potassium cadmium arsenide K4CdAs2 (R-3m, rhombohedral)
functional: r2SCAN+rVV10
per-atom electron population of the occupied K(3p) states: 6.0
K 3p-band center vs. VBM (occupied states): -14.40 eV
per-atom electron population of the occupied Cd(4d) states: 9.9
Cd 4d-band center vs. VBM (occupied states): -8.43 eV
per-atom electron population of the occupied As(4s) states: 1.8
As 4s-band center vs. VBM (occupied states): -9.14 eV

Sn3AsSe2 (I4/mmm, tetragonal)
functional: r2SCAN+rVV10
per-atom electron population of the occupied Sn(5s) states: 1.8
occupied Sn 5s band center relative to the Fermi level: -6.23 eV
per-atom electron population of the occupied Sn(5p) states: 1.9
per-atom electron population of the occupied As(4s) states: 1.7
occupied As 4s band center relative to the Fermi level: -10.78 eV
per-atom electron population of the occupied As(4p) states: 3.6